Computed values

formula & symmetry & system & functional & calculated VBM–CBM gap [eV] \\
\hline
Ca$_2$NiO$_4$ & I4/mmm, #139 & AFM, alternating (001) planes & DFT (r2SCAN) & 0.00 \\